Simulation summary

HSE06 run on Ti6GeSi2 (space group P-62m), (10-10) surface, 11.9 Å film finished: calculated bandgap = 0.00 eV